First-principles data

| formula | space group | system | method | result |
|---|---|---|---|---|
| wurtzite AlN | P63mc | B on Al's site next to Sc on Al's site, charge +1, spin 1/2, about Cs symmetry, nucleus: N with 4 Al at 1.87 to 1.90 Å, 2.91 Å from the atom with the most spin, mean of 2 alike | HSE06 | isotropic hyperfine parameter A_iso of ¹⁴N 3.48 MHz; dipolar hyperfine coupling T of ¹⁴N (A∥ = A_iso + 2T) 2.42 MHz; quadrupolar coupling constant CQ for nitrogen-14 0.13 MHz; quadrupole asymmetry parameter 0.70; spin-up minus spin-down electron count in the atom's Voronoi cell 0.041 electrons; s-orbital spin population in the atom's PAW sphere 0.002 electrons |
| hexagonal boron nitride | - | Be-N pair (Be_B–N_B), at the measured lattice, charge 0, spin 1/2, about Cs symmetry, nucleus: N with 3 B at 1.43 to 1.44 Å, 2.89 Å from the atom with the most spin | PBEsol on HSE06 geometries | isotropic hyperfine parameter A_iso of ¹⁴N 0.36 MHz; dipolar hyperfine coupling T of ¹⁴N (A∥ = A_iso + 2T) 1.85 MHz; spin-up minus spin-down electron count in the atom's Voronoi cell 0.035 electrons |